DFT results

compound  theory  result
O2 on a monolayer of Pt on Ru(0001), with oxygen at 1/2 ML  PET-MAD (a learned potential)  dissociation barrier of O$_{2}$ 0.06 eV; energy of dissociative adsorption of O$_{2}$ 0.0603 eV
O$_{2}$/Cu(111) system with -4% lattice strain and no preadsorbed species  the mean of r2SCAN and BEEF-vdW  dissociation barrier of O$_{2}$ 0.00 eV; energy of dissociative adsorption of O$_{2}$ -2.59 eV; work function before O$_{2}$ adsorption 5.07 eV